{"compound": "P4/mbm KAlF4(001) on Fm-3m LiCl(100)", "method": "r²SCAN+rVV10 with HSE06 band edges", "barrier height for holes going from KAlF₄ to LiCl [eV]": -0.409, "barrier height for electrons going from LiCl to KAlF₄ [eV]": 1.40}
{"compound": "Ir(111)/MgO(110) (rock salt type) interface", "method": "r²SCAN+rVV10", "interfacial separation [Å]": 2.26}
{"compound": "Fe(110)/Ga₂O₃(011̄2) (corundum structure) interface", "method": "r²SCAN+rVV10", "remark": "this method failed a lab check: a work of adhesion's change between two substrates", "reversible work per unit area to separate the interface into two free surfaces [J/m^2]": 2.19, "work of adhesion (limited to the metal's work of cohesion) [J/m^2]": 2.19, "angle of contact [degrees]": 103}
{"compound": "NaInS₂(101̄4)/SbI₃(011̄2) heterojunction", "method": "r²SCAN+rVV10 with HSE06 band edges", "barrier height for holes going from NaInS₂ to SbI₃ [eV]": -0.408, "barrier height for electrons going from SbI₃ to NaInS₂ [eV]": 0.207}
{"compound": "SrAgP(0001)/Li₃P(101̄0)", "method": "r²SCAN+rVV10", "work per unit area to separate the interface into two free surfaces [J/m^2]": 1.10, "minimum distance across the interface d_min [Å]": 2.46, "dipole-induced potential shift at the interface [eV]": 0.224}
{"compound": "SnO₂(110)/tetragonal BaTiO₃(110) heterojunction, coincidence cell 2", "method": "r²SCAN+rVV10 with HSE06 band edges", "barrier height for holes going from SnO₂ to BaTiO₃ [eV]": -0.542, "barrier height for electrons going from BaTiO₃ to SnO₂ [eV]": -0.974}
{"compound": "P-62m TaN(10-10) on Pnna SnWO4(010)", "method": "r²SCAN+rVV10 with HSE06 band edges", "remark": "this method failed a lab check: a barrier's change between two metals on one substrate", "n-type Schottky barrier height [eV]": -0.0526, "p-type Schottky barrier height [eV]": 1.83}
{"compound": "Ba₂ZnSb₂(010)/HfO₂(010) (Pbca)", "method": "r²SCAN+rVV10", "work per unit area to separate the interface into two free surfaces [J/m^2]": 1.15, "minimum distance across the interface d_min [Å]": 2.54, "dipole-induced potential shift at the interface [eV]": -1.10}
{"compound": "Fm-3m Li3Sb(110) on F-43m ZnS(110)", "method": "r²SCAN+rVV10", "work per unit area to separate the interface into two free surfaces [J/m^2]": 0.661, "minimum distance across the interface d_min [Å]": 2.52, "dipole-induced potential shift at the interface [eV]": -0.392}
{"compound": "CuPd(110) on TiN(110) (rock salt structure)", "method": "r²SCAN+rVV10", "reversible work per unit area to separate the interface into two free surfaces [J/m^2]": 3.29, "work of adhesion (limited to the metal's work of cohesion) [J/m^2]": 3.29, "angle of contact [degrees]": 46.8, "interfacial separation [Å]": 2.09}
{"compound": "RhSi(100)/YOF(0001), coincidence cell 2", "method": "r²SCAN+rVV10 with HSE06 band edges", "remark": "this method failed a lab check: a barrier's change between two metals on one substrate", "n-type Schottky barrier height [eV]": 2.92, "p-type Schottky barrier height [eV]": 3.74}
{"compound": "Ni₄SnAs₃", "space_group": "Imm2, No. 44", "method": "r²SCAN", "average volume per atom [A^3/atom]": 14.7}
{"compound": "PtSi(101)/CaGa₄O₇(110)", "method": "r²SCAN+rVV10", "remark": "this method failed a lab check: work of separation", "work per unit area to separate the interface into two free surfaces [J/m^2]": 1.97}
{"compound": "NbO(100)/Mo₂N(001)", "method": "r²SCAN+rVV10", "work per unit area to separate the interface into two free surfaces [J/m^2]": 4.87, "minimum distance across the interface d_min [Å]": 2.16, "contact potential across the interface [eV]": -0.376}
{"compound": "monolayer HfS₂ stacked on monolayer WSTe", "method": "HSE06 with r²SCAN's spin-orbit shift", "remark": "unreliable, as it has next to no gap", "calculated band gap Eg of WSTe [eV]": 1.65, "calculated band gap Eg of HfS₂ [eV]": 2.01}
{"compound": "amorphous SiO₂ with a Pt metal gate", "method": "r²SCAN", "remark": "a learned potential made the glass", "gate electrode EWF [eV]": 5.11, "Φm of the separated electrode [eV]": 5.38, "unrelaxed work of adhesion [J/m^2]": 0.415}
{"compound": "Ta₂AlC(0001)/BAs(110)", "method": "r²SCAN+rVV10", "minimum distance across the interface d_min [Å]": 2.26, "dipole-induced potential shift at the interface [eV]": 0.331}
{"compound": "Y₅Zr₃N₈", "space_group": "R3̄m, No. 166", "method": "r²SCAN+rVV10", "r2SCAN+rVV10 work of adhesion Wad with Cu(001) [J/m^2]": 2.01}
{"compound": "ThLaTe₆ bilayer", "method": "r²SCAN+rVV10", "remark": "this method failed a lab check: work of separation", "energy per unit area required to separate the layers [J/m^2]": 0.369}
{"compound": "Mg(0001)/SiC₂N₄(100), coincidence cell 3", "method": "r²SCAN+rVV10 with HSE06 band edges", "remark": "this method failed a lab check: a barrier's change between two metals on one substrate", "n-type Schottky barrier height [eV]": 2.51, "p-type Schottky barrier height [eV]": 3.06}
{"compound": "R-3c LaAlO3(0001) on P63mc BeO(0001)A", "method": "r²SCAN+rVV10 with HSE06 band edges", "barrier height for holes going from LaAlO₃ to BeO [eV]": -0.480, "barrier height for electrons going from BeO to LaAlO₃ [eV]": -4.83}
{"compound": "I4/mmm TiAl3(112) on Fm-3m K2Se(110)", "method": "r²SCAN+rVV10", "minimum distance across the interface d_min [Å]": 2.66, "dipole-induced potential shift at the interface [eV]": 2.32}
{"compound": "WB₂(0001)/SrTe(100)", "method": "r²SCAN+rVV10", "minimum distance across the interface d_min [Å]": 2.84, "dipole-induced potential shift at the interface [eV]": 2.33}
{"compound": "ZrSe₂(0001)/RbLuS₂(0001)", "method": "r²SCAN+rVV10", "work per unit area to separate the interface into two free surfaces [J/m^2]": 0.420, "minimum distance across the interface d_min [Å]": 3.55, "dipole-induced potential shift at the interface [eV]": 3.54}